First-principles data

formula; space group; system; theory; remark; electron work function [eV]; lab value
(111)-oriented fluorite-type CoSi2 surface; -; 9.2 Å slab; DFT-LDA; -; 5.3; CoSi2 (Fm-3m): work function = 4.4 eV (approximate mid-value of reported values)
HfZrS2Te2; -; As substituting for S (next to 2 Hf and 1 Zr) in a sheet, 1 in 12; r2SCAN meta-GGA; doubtful: the k-mesh, or the interpolation on it, may be too coarse; 5.2; -
FeB-type MnB; Pnma; (001) surface, 4.1 Å film; DFT (PBEsol); doubtful; 5.0; -
(11-20)-oriented CN2NbW2 surface; P-6m2; 7.2 Å slab; DFT (PBE); -; 4.6; -
S2Se2SnZr; -; Cl replacing Se (Cl_Se) in a sheet, 25% Cl doping; DFT (PBEsol); doubtful: the k-mesh, or the interpolation on it, may be too coarse; 5.4; -
(001)-oriented Si2Zr surface; Cmcm; 5.5 Å slab; r2SCAN meta-GGA; -; 4.3; Si2Zr (Cmcm): work function = 3.95 eV
Zr2WTiSe8; P2/m; sheet, 2 layers; vdW-DF-cx; -; 5.3; -
(001)-oriented NbPS surface; Immm; 12.0 Å slab; DFT-LDA; -; 5.4; -
(010)-oriented HfNTi surface; Cmmm; 3.8 Å slab; DFT (PBE); -; 3.7; -
(001)-oriented FeSi-type AlPd surface; -; 4.9 Å slab; DFT (PBE); -; 4.6; -
L11 PtCu; R-3m; (10-10) surface, 5.4 Å film; BLYP; -; 4.8; -
(100)-oriented Ge2PtZr surface; Pmn2_1; 6.2 Å slab; r2SCAN meta-GGA; -; 4.4; -
(001)-oriented GeNiTi surface; Pnma; 10.6 Å slab; DFT (PBE); -; 3.9; -
(001)-oriented AuCd-type MoPt surface; -; 19.6 Å slab; DFT-LDA; -; 5.4; -
(0001)-oriented 4H-Ag surface; -; 4.7 Å slab; PW91; -; 4.6; Ag (phase not stated): work function = 4.64 eV (one particular crystal face)
(0001)-oriented CNZr3 surface; R-3; 15.8 Å slab; DFT (PBE); -; 4.1; -
BaFe2S4; I4/m; (100) surface, 3.6 Å film; DFT-LDA; doubtful; 4.5; -
NbSeTe; P-3m1; isolated sheet, number of layers: 2; rev-vdW-DF2; -; 4.4; -
(010)-oriented CoCuNi surface; Imm2; 7.0 Å slab; DFT (PBEsol); -; 4.9; -
(100)-oriented Au3K2 surface; Immm; 9.7 Å slab; DFT (PBE); -; 3.0; -
AsPTe3; -; neutral Te vacancy (V_Te) (next to 3 P) in a sheet, supercell of 30 atoms; r2SCAN meta-GGA; doubtful: the k-mesh, or the interpolation on it, may be too coarse; 4.0; -
(10-11)-oriented Cu4Pt surface; R-3m; 4.5 Å slab; revPBE; -; 4.5; -
HfZrC2; P4/mmm; (110) surface, 11.5 Å film; PBE+SOC; -; 4.0; -
NbSe2; -; Bi replacing Nb (Bi_Nb) in a sheet, 25% Bi doping; WC; -; 5.5; -
rhombohedral Bi; R-3m; (0001) surface, 11.6 Å film; DFT-LDA; doubtful; 4.3; Bi (rhombohedral, R-3m): work function = 4.4 eV (photoelectric)
(110)-oriented Co2Fe2NiPt surface; P4/mmm; 6.1 Å slab; DFT (PBE); -; 4.9; -
ScAuGe; P4/nmm; (100) surface, 11.9 Å film; PW91; -; 3.8; -
(100)-oriented ThCr2Si2-type CeIr2Si2 surface; -; 4.1 Å slab; DFT (PBEsol); -; 4.4; -
(110)-oriented BiPb surface; P4/mmm; 7.3 Å slab; DFT (PBE); -; 3.9; -
CdO4Sn3; -; Al replacing Sn (Al_Sn) (site 1 of 2) in a sheet, 16.7% Al doping; r2SCAN meta-GGA; doubtful; 4.5; -
(11-20)-oriented MoN2Zr surface; P-6m2; 8.8 Å slab; DFT (PBEsol); -; 3.8; -
Al2BN3; -; neutral N vacancy (V_N) in a sheet, supercell of 24 atoms; PW91; -; 2.5; -